{"compound": "orthorhombic Ge5 Pd3 Pr2", "space_group": "Ibam, no. 72", "system": "H interstitial defect (H_i)", "method": "DFT (r2SCAN)", "remark": "4f moments left out", "binding energy (BE) of one additional H atom [eV]": -0.65, "ΔV_rel(H_i) [Å^3]": 5.1, "M_tot(host cell + one H atom) − M_tot(host cell) [Bohr magnetons]": 0.00}